DFT results

PtS2 (Fd-3m), (001) surface, 12.5 Å film | TPSS (remark: doubtful: it includes the strain energy of another functional's geometry) | surface formation energy 0.8 J/m^2
ordered Sn$_{0.5}$Ge$_{0.5}$Se (Cm), neutral Ge vacancy (site 1 of 4), 48-atom cell | DFT-PBEsol (remark: doubtful: it relaxed to a cell whose proportions differ from the given one's by over 8%) | computed highest occupied to lowest unoccupied eigenvalue gap 0.000 eV
Ag$_8$Au$_2$Zn (C2/m), (001) slab, 12.3 Å film | DFT (LDA) | density of states N(E) averaged over approximately E$_F$ ± 0.2 eV 0.272 states/eV per atom
In$_3$ScTi$_3$ (P6$_3$/m), (0001) slab, 11.7 Å film | DFT-r2SCAN | work function 4.1 eV
ordered In$_{0.4}$Al$_{0.6}$N (R3m), neutral Al vacancy (site 2 of 3), 40-atom cell, from the pure elements | DFT-r2SCAN | E$_{form}$ 9.1 eV
BaIrNiSi2 (I-4m2), Ag substituting for Ir, 1 in 5 | DFT-r2SCAN | unit cell dimension a 4.087 Å | c lattice constant 12.20 Å | average nearest-neighbor distance at the 4-coordinate dopant site 2.428 Å | relative change in volume per atom 0.958 %
Sc2ZrS3 (P63/mmc), Mo substituting for Zr, 1 in 6 | DFT-HSE06 | density of states N(E) averaged over approximately E$_F$ ± 0.4 eV 0.349 states/eV per atom
Be2Sn2PAs3 (C2), Pb substituting for Sn, 10% Pb | DFT-HSE06 | computed maximum bandgap in the neighbourhood of the Fermi energy 1.218 eV | computed highest occupied to lowest unoccupied eigenvalue gap 1.218 eV
platinum ditelluride (C2/m), Nb substituting for Pt, 1 in 12 | rVV10 | unit cell dimension a 6.921 Å | b lattice parameter 4.040 Å | c lattice constant 6.518 Å | average nearest-neighbor distance at the 6-coordinate dopant site 2.863 Å | relative change in volume per atom 0.270 %
C$_2$Hf$_3$N (P$\bar{3}$m1), neutral N antisite on the C site, 54-atom cell, from the pure elements | PET-MAD-S 1.6 (machine-learned potential) | E$_{form}$ -1.7 eV
C$_6$NbTa$_4$Ti (Pmm2), Sn substituting for Nb, 1 in 4 | DFT-HSE06 | density of states N(E) averaged over approximately E$_F$ ± 0.4 eV 0.256 states/eV per atom
ClCsF$_2$ (Pnnm), (001) slab, 9.7 Å film | DFT-r2SCAN | computed electronic band gap 4.1 eV
Fe$_3$La$_2$ (P$\bar{3}$m1), Mn substituting for Fe (6-fold site), 1 in 18 | DFT-PBEsol | energy of substitution 0.3 eV
NbO$_3$Sr (Pnma), (001) slab, 11.3 Å film | MACE-MPA-0 (machine-learned potential) | surface formation energy 1.1 J/m^2
S$_3$SeSnZr (P3m1), Ta substituting for Zr (site 2 of 2), 1 in 6 | SevenNet-0+D3(BJ) (machine-learned potential) | energy of substitution 1.6 eV
wolframite-type gallium niobate, (001) slab, 12.4 Å film | TM | VBM depth below vacuum 6.8 eV